Computed values

We ran r²SCAN on an excess electron self-trapped as a small polaron in HfAs8O18 in C2/c, #15 and found that its E_ST is 1.23 eV, its depth of the level below the bottom of the conduction band is 3.48 eV, its strain energy of the distorted lattice is 2.25 eV and its migration barrier is 0.94 eV.

We ran r²SCAN on a self-trapped hole polaron in GaScCu2O4 in P-3m1, #164 and found that its E_ST is 0.12 eV.

When a self-trapped hole polaron in LaGeBO5 in P3_1, #144 is calculated with r²SCAN, the E_ST is 0.96 eV, the trap level above the valence band edge is 2.34 eV and the strain energy of the distorted lattice is 1.38 eV.

When an excess electron self-trapped as a small polaron in NbGaSr2O6 in I4/m, #87 is calculated with r²SCAN, the E_ST is 0.55 eV, the depth of the level below the bottom of the conduction band is 1.41 eV and the strain energy of the distorted lattice is 0.86 eV.

When a self-trapped electron in Cu2Ga2Te3S in C2 is calculated with r2SCAN+rVV10 (remark: no self-trapped carrier was found), the E_ST is 0.00 eV.

When a self-trapped hole in AgGa2AsSe2 in I-4m2 is calculated with r2SCAN+rVV10 (remark: no self-trapped carrier was found), the E_ST is 0.00 eV.

When a self-trapped electron in LaSeF in P63/mmc is calculated with r²SCAN (remark: no self-trapped carrier was found), the E_ST is 0.00 eV.

When a self-trapped electron in LiCuCO3 in P21/c is calculated with r²SCAN, the E_ST is 0.86 eV, the depth of the level below the bottom of the conduction band is 2.05 eV and the strain energy of the distorted lattice is 1.19 eV.

When an excess electron self-trapped as a small polaron in AlPd2Hf2Sb in I-42d, #122 is calculated with r²SCAN (remark: no self-trapped carrier was found), the E_ST is 0.00 eV.

When a self-trapped hole polaron in V2SnSrO8 in C2/c, #15 is calculated with r²SCAN, the E_ST is 0.51 eV, the trap level above the valence band edge is 1.41 eV, the strain energy of the distorted lattice is 0.90 eV and the migration barrier is 0.22 eV.

We ran r²SCAN on an excess electron self-trapped as a small polaron in BaMgC2O6 in R-3c, #167 and found that its E_ST is 1.67 eV, its depth of the level below the bottom of the conduction band is 4.34 eV, its strain energy of the distorted lattice is 2.67 eV and its migration barrier is 1.03 eV.

We ran r²SCAN on an excess electron self-trapped as a small polaron in Mg2C3 in Pnnm, #58 (remark: no self-trapped carrier was found) and found that its E_ST is 0.00 eV.

We ran r²SCAN on a self-trapped hole polaron in V2HfO7 in Pa-3, #205 and found that its E_ST is 0.54 eV, its trap level above the valence band edge is 1.34 eV, its strain energy of the distorted lattice is 0.80 eV and its migration barrier is 0.17 eV.

We ran r2SCAN+rVV10 on an excess electron self-trapped as a small polaron in ScBiS3 in P2_1/m, #11 (remark: no self-trapped carrier was found) and found that its E_ST is 0.00 eV.

We ran r2SCAN+rVV10 on a self-trapped hole in Sb2S3 in C2/m (remark: no self-trapped carrier was found) and found that its E_ST is 0.00 eV.

When a self-trapped hole polaron in GaZnCuSe3 in Cm, #8 is calculated with r²SCAN (remark: no self-trapped carrier was found), the E_ST is 0.00 eV.

When an excess electron self-trapped as a small polaron in GeSiS4 in I-4, #82 is calculated with r²SCAN, the E_ST is 0.25 eV, the depth of the level below the bottom of the conduction band is 1.01 eV, the strain energy of the distorted lattice is 0.76 eV and the migration barrier is 0.25 eV.

We ran r²SCAN on an excess electron self-trapped as a small polaron in thortveitite-type In2Si2O7 (remark: no self-trapped carrier was found) and found that its E_ST is 0.00 eV.

When a self-trapped hole in BaSb2B2O7 in R32 is calculated with r²SCAN, the E_ST is 0.18 eV, the trap level above the valence band edge is 1.33 eV and the strain energy of the distorted lattice is 1.15 eV.

When an excess electron self-trapped as a small polaron in M'-type TaYO4 is calculated with r²SCAN, the E_ST is 0.49 eV, the depth of the level below the bottom of the conduction band is 1.39 eV, the strain energy of the distorted lattice is 0.90 eV and the migration barrier is 0.18 eV.

When a self-trapped hole polaron in In3AsSe3 in Cm, #8 is calculated with r2SCAN+rVV10, the E_ST is 0.15 eV, the trap level above the valence band edge is 0.67 eV and the strain energy of the distorted lattice is 0.52 eV.

When a self-trapped electron in BeCdSi2P4 in I-4 is calculated with r²SCAN (remark: no self-trapped carrier was found), the E_ST is 0.00 eV.

We ran r2SCAN+rVV10 on a self-trapped hole polaron in Sn2PaK3S6 in C2/m, #12 (remark: no self-trapped carrier was found) and found that its E_ST is 0.00 eV.

We ran r2SCAN+rVV10 on an excess electron self-trapped as a small polaron in Al3Ba3As5 in R-3c, #167 (remark: no self-trapped carrier was found) and found that its E_ST is 0.00 eV.